Task: estimate the DFT-PBEsol result for the band of the Si-O stretch of O bonded to Hf and Si (mixed with the symmetric Hf-O stretch of O bonded to Hf and Si; motion of the slab's own bonds; the highest in wavenumber of 3 such; one mode per cell) at the reacting site after the step O-H* + (O)2HfCl2* → (O)3HfCl* + HCl (earlier: HfCl4 binds at O-H and loses Cl as HCl, then the grafted group loses Cl as HCl to another O-H) on amorphous SiO2 with a surface OH density of 4.1 nm⁻² (1.5 nm² cell) (remark: not checked against measurements; one small patch, and a learned potential made the glass; the product may have lower forms; rough, from few k-points).
Answer: IIR per cell (in-plane, x + y) 100 km/mol

Q: What does r2SCAN+rVV10 give for the band of the rock of CH3 bonded to C (mixed with the rock of CH2 bonded to two C; rock of CH2 bonded to C and Si; the 3rd highest in wavenumber of 3 such; one mode per cell) at the reacting site after the step Si-H* + Si(nPr)Cl3 → Si-Si(nPr)Cl2* + HCl on Si(100)-(2×1), with one H on each dimer atom (1.2 nm² cell) (remark: not checked against measurements; this method's intensities are noisy on Si and Ge, and weak ones by twofold or more; the product may have lower forms)?
A: The infrared intensity I⊥ (per cell, field perpendicular to the surface plane) is 0.8 km/mol.

Q: What does r2SCAN+rVV10 give for the band of the N-H stretch of weakly hydrogen-bonded NH bonded to two Si (one mode per cell) at the reacting site after the step N-H* + Si(nPr)Cl3 → N-Si(nPr)Cl2* + HCl on β-Si3N4(0001) (NH2: 6.0 nm⁻², NH: 6.0 nm⁻²) (1.5 nm² cell) (remark: not checked against measurements; the product may have lower forms)?
A: The infrared intensity I⊥ (per cell, field perpendicular to the surface plane) is 13 km/mol.